First-principles data

A neutral Ca antisite on the Al site (next to 2 Al and 4 Ir) in monoclinic Ca2Ir2Al3 [C2/m, no. 12] (28-atom cell, from the pure elements) was studied in r²SCAN, where its formation enthalpy equals 2.3 eV.

Within r2SCAN+D3(BJ), a neutral Sb vacancy (next to 3 Ga and 1 In) in trigonal In2GaPSb2 [P3m1, no. 156] (24-atom cell, from the pure elements) is found to have a formation enthalpy of 3.0 eV.

The (010) surface of Sr2SiO4 [Fddd] (12.7 Å film) was studied in DFT-LDA, where its valence band maximum below the vacuum level equals 5.2 eV.

Within r²SCAN, the (100) surface of TaCo3 [I4/mmm] (7.2 Å film) is found to have a net magnetization of 0.8 μB per atom.

a hexagonal LaZnSi(11-20) slab [P-6m2, no. 187] (16.7 Å film) was studied in GGA-PBEsol, where its WF equals 3.6 eV.

Within HISS, an orthorhombic AcBr2I(001) slab [Cmcm, no. 63] (9.5 Å film) is found to have an E_vac − E_CBM of 3.1 eV.

Within GGA-PBEsol, orthorhombic Cd4ZnS4Te [Imm2, no. 44] is found to have a ΘD (elastic) of 214.0 K.

trigonal Ba3Fe2ZnO9 [P-3m1, no. 164] was studied in SevenNet-0 (machine-learned potential), where its volume equals 13 Å³ per atom.

Within MACE-MPA-0 (machine-learned potential), a hexagonal Ta2Fe3Co(10-10) slab [P6_3/mmc, no. 194] (4.1 Å film) is found to have a surface energy σ of 2.6 J m⁻².

Within r²SCAN, a neutral Cd antisite on the Zn site in monoclinic MgCd2ZnO4 [P2/m, no. 10] (32-atom cell, from the pure elements) is found to have a formation enthalpy of 0.8 eV.

Within GGA-PBEsol, a S substitutional on Cl in tetragonal Rb2TiCl4Br2 [I4/mmm, no. 139] (1 in 16) is found to have a net spin magnetisation per cell of 1 Bohr magnetons and a largest atomic spin magnetic moment of 0.464 Bohr magnetons.

a hexagonal GdCuGe(11-20) slab [P6_3/mmc, no. 194] (8.4 Å film) was studied in GGA-PBEsol, where its WF equals 3.8 eV.

CrB-type YSi [Cmcm] was studied in r2SCAN+SOC, where its mean density of states in a window of roughly ±0.4 eV centred on EF equals 0.495 states/eV per atom.

Within GGA-PBEsol, a rhombohedral ZrPd4Al3(10-10) slab [R-3m, no. 166] (3.8 Å film) is found to have a WF of 3.9 eV.

Within GGA-PBEsol, a Hg substitutional on In (site 6 of 7) in monoclinic In7AlPSb7 [Pm, no. 6] (7.14% Hg) is found to have a mean density of states in a window of roughly ±0.4 eV centred on EF of 0.406 states/eV per atom.

Within DFT-LDA, a Bi substitutional on S in tetragonal PtRh2S4 [I4_1/amd, no. 141] (1 in 16) (remark: doubtful: it includes the strain energy of another functional's geometry) is found to have a substitutional energy of 1.8 eV.

Within r²SCAN, monoclinic MnReAu2Ga4 [C2/m, no. 12] is found to have a net magnetization of 0.5 μB per atom.

a monoclinic RbCuO2(100) slab [C2/c, no. 15] (12.7 Å film) was studied in HSE, where its E_vac − E_CBM equals 3.2 eV.

A neutral C vacancy in Al4CN2O [I-42m] (40-atom cell) was studied in GGA-PBEsol, where its computed largest gap near EF equals 1.833 eV and its computed occupied-unoccupied gap equals 0.000 eV.

A neutral H interstitial in CsB3H8 [Cmcm] (72-atom cell) was studied in DFT-LDA, where its net spin magnetisation per cell equals 1 Bohr magnetons and its largest atomic spin magnetic moment equals 0.185 Bohr magnetons.

Within MACE-MPA-0+D3(BJ) (machine-learned potential), Y4Cu4O4Se3S [I4mm] is found to have a vt (polycrystal) of 2.347 km/s and a ΘD (elastic) of 311.4 K.

A neutral Al interstitial in La14InAl [P4/mmm] (32-atom cell, from the pure elements) was studied in BEEF-vdW (remark: doubtful: it includes the strain energy of another functional's geometry), where its formation enthalpy equals -0.1 eV.

Within GGA-PBEsol, LaNi3Cu2 [P6/mmm] is found to have a mean density of states in a window of roughly ±0.4 eV centred on EF of 0.685 states/eV per atom.

Within HSE, the (110) surface of Ca2LaRh [Cmcm] (7.5 Å film) is found to have a computed band gap of 0.0 eV.